Crystal	Symmetry	Theory	Mean free path of electrons at 300 K [nm]
CuAu-type BiNa	-	phonons alone in PBEsol, at 300 K	6.8
BePt2Li	Fm-3m, cubic	phonons alone in PBEsol, at 300 K	40.3
Zn3Ni2Ca	P6/mmm, hexagonal	phonons alone in PBEsol, at 300 K	10.0
MgRh2Tl	Fm-3m	phonons alone in PBEsol, at 300 K	26.8
Ga2Sr3Si2	Immm, orthorhombic	phonons alone in PBEsol, at 300 K	7.5
Cu2SrKP2	P-3m1, trigonal	phonons alone in PBEsol, at 300 K	19.0
BiHgNa	F-43m, cubic	phonons alone in PBEsol, at 300 K	24.7
PbPd6Y	Fm-3m, cubic	phonons alone in PBEsol, at 300 K	24.9